1. amorphous Al2O3 with 7.2 OH per nm², Cl atom (bonded to In; Cl-In 2.45 Å) of intact adsorbed InCl3, coverage 0.90 per nm²: r2SCAN on r2SCAN+rVV10 geometries (remark: one small patch, and a learned potential made the glass; the surface is metastable, as it has a lower form; a bond of the surface opens) ground-state Bader charge of Cl -0.66 e, Bader charge of Cl with the core hole (hole charge included) 0.04 e, Bader electron gain ΔN of the adsorbate in response to core ionization (overestimates the transferred charge) 0.18
2. (101) surface of α-cristobalite SiO2 bearing 2.4 trimethylsiloxy and 2.4 OH groups per square nanometer, Cl atom (bonded to Hf; accepting an H bond from O; one of 4 alike) of intact adsorbed HfCl4, coverage 0.61 per nm²: r2SCAN on r2SCAN+rVV10 geometries (remark: one of several forms of this termination) ground-state Bader charge of Cl -0.65 e, Bader charge of Cl with the core hole (hole charge included) 0.06 e, Bader electron gain ΔN of the adsorbate in response to core ionization (overestimates the transferred charge) 0.13, range of initial-state Cl 2p3/2 core-level shifts among like atoms (max − min) 0.44 eV
3. bare Ru(0001), Cl atom (bonded to Mo, and to Ru of the surface; one of 2 alike) of intact adsorbed MoCl5, coverage 0.99 per nm²: r2SCAN on r2SCAN+rVV10 geometries ground-state Bader charge of Cl -0.48 e, Bader charge of Cl with the core hole (hole charge included) -0.01 e, Bader electron gain ΔN of the adsorbate in response to core ionization (overestimates the transferred charge) 0.70
4. Si(100)-(2×1), with one Cl on each dimer atom, surface Cl atom (bonded to Hf of the adsorbate; 2.4 Å above the adsorbate-free surface's top heavy atom) beside reacted Hf(OMe)4 (turned into C4H12Cl2HfO4 (with Cl2 from the slab, on Si)), coverage 0.85 per nm²: r2SCAN on r2SCAN+rVV10 geometries (remark: other products may be lower) ground-state Bader charge of Cl -0.66 e, Bader charge of Cl with the core hole (hole charge included) 0.08 e